* A15 Mo3Al (space group Pm-3n): DFT (PBEsol) volume per atom 14.9 Å3/atom
* V4C2SSe (space group P-6m2): DFT (PBEsol) volume per atom 11.4 Å3/atom
* ScInS3 (space group Cmc21): PET-OMat-S+D3(BJ) (machine-learned potential) volume per atom 22.9 Å3/atom
* CdI2-type hafnium disulphide: r²SCAN+D3(BJ)-ATM volume per atom 22.6 Å3/atom
* tetragonal VFe2ScN (space group P4/mmm): hybrid DFT (HSE06) (remark: doubtful) volume per atom 12.9 Å3/atom
* tetragonal BaPdRhGe2 (space group I-4m2): optB86b-vdW (remark: doubtful: it relaxed to a cell whose proportions differ from the given one's by over 8%) volume per atom 21.4 Å3/atom
* NaGaGeSe2S2 (space group C2): DFT-LDA volume per atom 24.3 Å3/atom
* Eu4Pt (space group P2/m): hybrid DFT (HSE06) volume per atom 43.2 Å3/atom